At the HSE06-D3(BJ)//r²SCAN+rVV10 with a ωB97M-V cluster correction level, the etch step (*N)2SiCl2 + HCl(g) → (*N)SiCl3 + *NH (HCl breaking the Si-N back bond; once the site has reacted with 1 HCl; the site also has a dative bond to *NH2) on β-Si3N4(0001) (Cl: 6.0 nm⁻², NH: 6.0 nm⁻²) (simulation box with 1.50 nm² in-plane area) (remark: r2SCAN+rVV10 missed its lab check on barriers; a barrierless path may exist; a higher saddle may lie on the way; includes the relief of any strain from the step before; other bonds change too; the saddle covers only a later part of the step; the saddle covers only part of the step) shows a reverse barrier of 3.30 eV. At the r²SCAN+rVV10 level, C2H6 on fluorinated anatase-phase TiO2(101) with terminal and bridging F densities of 5.2 and 5.2 nm⁻² (non-dissociative adsorption, θ = 0.86 nm⁻²) shows a shortest nonbonded distance from adsorbate H to surface Ti of 3.47 Å, a largest change in C-H bond length on adsorption of 0.001 Å and a largest change in C-C bond length on adsorption of 0.000 Å. At the binary-encounter-Bethe (BEB) theory on G0W0 levels//ωB97X-D3(BJ) level, gaseous GeH3(NEt2) (name: (diethylamino)germane) (remark: this method missed its lab check) shows a peak total electron-impact ionization cross section of 19.0 Å². At the TASK on r²SCAN geometries level, the F-43m InP host with carbon incorporated at 1.56% of the indium lattice positions (3.1×10²⁰ cm⁻³) (neutral-dopant supercell, cell held at the pristine r2SCAN+rVV10 lattice, point symmetry 3m at the site, spin-orbit coupling omitted) (remark: not checked against measurements; another form is close in energy, and other methods may prefer it) shows a theoretical mean energy of the majority-spin impurity band in the gap (above the valence band edge) of 0.40 eV, a theoretical bottom of the majority-spin impurity band in the gap (above the valence band edge) of 0.34 eV, a theoretical top of the majority-spin impurity band in the gap (above the valence band edge) of 0.42 eV, a filling of the majority-spin impurity band in the gap of 100 %, a share on C of the majority-spin impurity band in the gap of 28 % and a share on C's neighbors of the majority-spin impurity band in the gap of 21 %. At the DFT-r2SCAN level, a vacancy on the oxygen sublattice adjacent to a substitutional sulfur impurity at the oxygen site in rutile tin dioxide [P4_2/mnm] (at the energy minimum of the migration path) (remark: a rival form or path lies close; not checked against measurements) shows a relaxation volume (charge +2, Fermi level at the valence band top) of 11.8 Å³ and a relaxation volume (charge +2, Fermi level at the conduction band bottom) of 28.9 Å³. At the r²SCAN ΔSCF on r²SCAN+rVV10 geometries level, a surface Ge atom (bonded to 3 Ge, and to W of the adsorbate; 0.4 Å below the adsorbate-free surface's top heavy atom; one of 2 alike) beside the adsorbed product of the step WF5* → WF4* + F* (earlier: WF6 dissociates at its bond to F) on clean Ge(100)-p(2×2) with buckled dimers (coverage 0.78 × 10¹⁴ cm⁻²) (remark: its lab check passed, but had no case like this; a 3p hole stands in for the 3d one; the product may have lower forms; less sure, as electrons probably drifted into a level that the hole pulls down) shows a core-level Ge 3d5/2 binding energy (from the vacuum level of the adsorbate-free surface, calibrated to one measured line) of 33.54 eV, a core-level Ge 3d5/2 binding-energy shift (relative to the substrate's own line) of -0.26 eV and a final-state (screening) part of the Ge 3d5/2 shift (relative to the substrate's own line) of -0.02 eV. According to harmonic transition-state theory on RPBE//rev-vdW-DF2, the reaction Co(CH2CHCH2)(CO)3* → Co(CH2CHCH)(CO)3* + H* on Co/Si-terminated CoSi(100) precovered with 3.8 CO per nm² (1.56 nm² cell) has a log10 of the forward rate constant in s⁻¹ (200 °C) of 0.9, a log10 of the forward rate constant in s⁻¹ (300 °C) of 3.0, a log10 of the forward rate constant in s⁻¹ (400 °C) of 4.5, a log10 of the backward rate constant in s⁻¹ (300 °C, per site at unit coverages) of -2.0 and a log10 of the reaction probability per collision from the gas (300 °C, if the layer doesn't block it) of -18.0. At the r²SCAN with half a core hole level, an O atom (neighbours Ga at 1.81 Å (which has 4 O), In at 2.08 Å (5 O), In at 2.26 Å (5 O); 2.54 Å from the defect) at an O vacancy (charge 0; the missing O was bonded to 2 In and 1 Ga; nearest metals Ga at 1.5 Å, In at 1.8 Å, In at 2.3 Å, Ga at 3.4 Å and Ga at 3.4 Å) in amorphous indium gallium oxide with an atomic In:Ga ratio of 1:2 (1 eV broadening, energies calibrated against the measured ZnO peak) (remark: such values missed their lab check; a learned potential made the glass) shows a peak energy of the O K-edge absorption (5th of 5 peaks) of 542.5 eV. At the optB88-vdW//rev-vdW-DF2 level, SiH3SiH2* on hfac-precovered Ru(0001) (1.3 hfac/nm²) (1.59 nm² cell, hfac: hexafluoroacetylacetonate) (remark: the same calculation in rev-vdW-DF2 missed its lab check on clean surfaces; a bond is so stretched that an adsorbate may be little more than its pieces; an adsorbed state may be short-lived) shows a formation energy (against SiH4(g) and H2(g)) of -4.30 eV. According to transition-state theory on r²SCAN+rVV10, the reaction O-SnMe3* + NH3 → O-SnMe2(NH2)* + CH4 (co-reactant's ligand exchange; following O-H* + SnMe4 → O-SnMe3* + CH4; the grafted Sn is bonded to one O of the surface) on (101) face of α-cristobalite (SiO2) bearing 4.9 single silanols (≡Si–OH) per square nanometre (simulation box cross-sectional area: 1.63 nm2) (remark: this method missed its lab check on barriers; a higher saddle may lie on the way) has a log10 of the rate of crossing the barrier in s⁻¹ (from the gas at 1 Torr, per free site, 100 °C) of -9.4, a log10 of the rate of crossing the barrier in s⁻¹ (from the gas at 1 Torr, per free site, 200 °C) of -7.1, a log10 of the rate of crossing the barrier in s⁻¹ (from the gas at 1 Torr, per free site, 300 °C) of -5.5, a log10 of the rate of crossing the barrier in s⁻¹ (from the gas at 1 Torr, per free site, 400 °C) of -4.4, a log10 of the rate constant of crossing the barrier in s⁻¹ (from the adsorbed state, 100 °C) of -7.9 and a log10 of the rate constant of crossing the barrier in s⁻¹ (from the adsorbed state, 200 °C) of -3.8. According to rev-vdW-DF2, one B atom replacing one Al atom 2.9 Å under the Al-terminated (100) face of NiAl (remark: this method missed its lab check on pure metals; the clean slab may be magnetic) has a substitution energy (B taken from gaseous BH3 minus 3/2 H2, Al returned to solid Al) of 0.91 eV. According to LAK with a full core hole on r²SCAN geometries, an O atom (neighbours Zn at 1.86 Å (which has 3 O), Ga at 1.87 Å (4 O), Zn at 1.92 Å (4 O)) in amorphous Ga-Zn oxide (Ga:Zn = 1:1) (defect-free, quenched sample 5, 1 eV broadening, energy scale calibrated to ZnO's measured peak) (remark: not checked against measurements; a learned potential made the glass) has a peak cross-section of the O K-edge absorption (1st of 4 peaks) of 0.95 Mb, a peak cross-section of the O K-edge absorption (2nd of 4 peaks) of 0.71 Mb, a peak cross-section of the O K-edge absorption (3rd of 4 peaks) of 0.53 Mb and a peak cross-section of the O K-edge absorption (4th of 4 peaks) of 0.47 Mb.